{"formula": "sulfur at a Σ19 [1-10](116) symmetrical tilt grain boundary in body-centered cubic molybdenum", "case": "interstitial, 3.27 solute atoms per nm²", "xc": "PBEsol + Landauer transport", "remark": "the same calculation in r2SCAN missed its lab check on pure metals' clean boundaries; the solute changed the boundary's structure; may not be converged", "change in specific resistance relative to the clean grain boundary [fΩ m²]": 0.323, "resistance-area product [fΩ m²]": 1.14, "average reflection probability R [%]": 59.3, "Landauer–Büttiker conductance per unit area [×10¹⁵ S/m²]": 0.5189}